{"formula": "ε-Cu₃Sn", "sg": "No. 59", "case": "neutral tin vacancy, Sn-rich chemical potentials", "xc": "r²SCAN", "remark": "ends as Cu on Sn's site beside a vacancy of Cu", "energy of formation [eV]": 0.8}
{"formula": "C49 TiSi2", "sg": "Cmcm", "case": "dilute W solute", "xc": "r²SCAN", "remark": "it replaces Ti", "E_sol at the solubility limit [eV]": 1.22, "solute relaxation volume [Å³ per solute atom]": -1.5}
{"formula": "alpha-titanium nitride bromide", "case": "interstitial bromine, in equilibrium with the competing phases the host would decompose into", "xc": "r2SCAN+rVV10 with HSE06 band edges", "E_form (EF at midgap) [eV]": 2.49}
{"formula": "V0.25Ga1.75O3", "sg": "R-3c", "case": "random alloy", "xc": "r2SCAN+U", "mean separation between nearest-neighbor vanadium and oxygen atoms [angstrom]": 2.02, "mean separation between nearest-neighbor gallium and oxygen atoms [angstrom]": 2.00}
{"formula": "CoAl₄B₂O₁₀(001) surface", "sg": "No. 14", "case": "outermost layer O, subsurface O and Al", "xc": "r2SCAN+U", "depth of empty surface states below the conduction band minimum [eV]": 0.12, "scalar surface stress ½ Tr f (positive if tensile) [N/m]": -0.6}
{"formula": "MoCo₃Al₂(103) surface", "sg": "No. 123", "case": "outermost layer MoCo₃Al₂, subsurface MoCo₃Al₂", "xc": "r²SCAN", "WF [eV]": 4.9}
{"formula": "ordered Mg₀.₅Hg₀.₅O", "sg": "No. 166", "case": "mercury vacancy", "xc": "r2SCAN with HSE06 band edges", "number of unpaired electrons (q = +2)": 2, "number of unpaired electrons (q = +1)": 1, "number of unpaired electrons (q = 0)": 0.00, "number of unpaired electrons (q = -1)": 1, "number of unpaired electrons (q = -2)": 0.00}
{"formula": "RbSb₂", "sg": "No. 12", "case": "oxygen dopant on an antimony site, crystallographic site 4i, (x, y, z) = (0.43, 0, 0.18)", "xc": "HSE", "remark": "further charges may be stable", "E(1−/1+) - E_VBM [eV]": 0.10, "E_CBM - E(1−/1+) [eV]": 0.79}
{"formula": "SrY₂S₄", "sg": "No. 62", "case": "nitrogen dopant on a sulfur site, Wyckoff site 4c, atomic coordinates 0.48, 0.25, 0.28", "xc": "r2SCAN with HSE06 band edges", "number of unpaired electrons (q = +3)": 0.00, "number of unpaired electrons (q = +2)": 1, "number of unpaired electrons (q = +1)": 0.00, "number of unpaired electrons (q = -1)": 0.00}
{"formula": "CaZrSi₂O₇", "sg": "No. 5", "case": "nitrogen dopant on an oxygen site, 2b position, fractional coordinates 0, 0.23, 0.5", "xc": "r2SCAN with HSE06 band edges", "E_ZPL (electron capture, initial charge 0) [eV]": 4.08, "Franck–Condon shift for electron capture at charge 0 [eV]": 1.44, "mean phonon energy of the q → q − 1 electron-capture transition with q = 0 [meV]": 79, "S (Huang–Rhys, lower bound) for e⁻ capture at q = 0": 18.3, "configuration-coordinate crossing-point barrier for electron capture by the 0 charge state [eV]": 1.20, "luminescence peak if a centre of charge 0 captures an electron radiatively [eV]": 2.64}
{"formula": "Ni3Sb", "sg": "Pmmn", "case": "(010) surface, ending in half a plane of NiSb over 2 Ni", "xc": "r²SCAN", "shift of the outer Ni atoms toward the vacuum, relative to the slab midplane [angstrom]": -0.24, "shift of the outer Sb atoms toward the vacuum, relative to the slab midplane [angstrom]": 0.02}
{"formula": "AgRhF₆(111) surface", "sg": "No. 2", "case": "outermost layer 0.5 F (out of AgRhF₂), subsurface a half-occupied layer of F, a half-occupied layer of AgRhF₂, a half-occupied layer of F, 2 F, AgRhF₁.₅ (out of AgRhF₂) and 2 F, from the bulk band edges", "xc": "r²SCAN", "IP [eV]": 8.0}
{"formula": "yttrium dodecaboride (YB₁₂)", "sg": "No. 225", "case": "dilute oxygen dopant on a boron site", "xc": "r²SCAN", "remark": "with a chemical potential of -0.02 eV for the replaced atom", "solution energy relative to the elemental solute [eV]": 0.61}
{"formula": "Sr2ZnPdO5", "sg": "Cmc21", "case": "Al on Zn's site", "xc": "DD-RSH-CAM", "E(0/1+) - E_VBM [eV]": 1.99, "donor ionization energy (0/1+) [eV]": 0.96}
{"formula": "Heusler Co₂HfGa(110) surface", "case": "outermost layer Co₂HfGa, subsurface Co₂HfGa", "xc": "r²SCAN", "site-projected magnetic moment of the outermost Co atoms [Bohr magnetons]": 1.45}
{"formula": "Zr₃C₂N(101̄1) surface", "sg": "No. 164", "case": "outermost layer a half-occupied layer of Zr, subsurface C, Zr and N", "xc": "r²SCAN", "shift of the outer Zr atoms toward the vacuum, relative to the slab midplane [angstrom]": -0.05}